{"compound": "bixbyite Y₂O₃", "system": "N_O-N_O complex, charge -1, spin 1/2, about C2 symmetry", "method": "HSE06", "remark": "this charge is never the stable one", "total net spin on nitrogen atoms [electrons]": 0.95, "total net spin on oxygen atoms [electrons]": 0.04, "total net spin on yttrium atoms [electrons]": 0.02}
{"compound": "beta-Si₃N₄", "space_group": "P6₃/m, hexagonal", "system": "point defect Rhᵢ, charge -2, spin 1/2, about C3h symmetry", "method": "r²SCAN on HSE06 geometries", "remark": "this charge is never the stable one", "total net spin on nitrogen atoms [electrons]": 0.50, "total net spin on rhodium atoms [electrons]": 0.25, "total net spin on silicon atoms [electrons]": 0.25}
{"compound": "rutile SnO₂", "space_group": "P4₂/mnm, tetragonal", "system": "N_O-N_O complex, charge -1, spin 1/2, about Cs symmetry", "method": "PBEsol on HSE06 geometries", "total net spin on nitrogen atoms [electrons]": 0.93, "total net spin on oxygen atoms [electrons]": 0.08, "total net spin on tin atoms [electrons]": -0.01}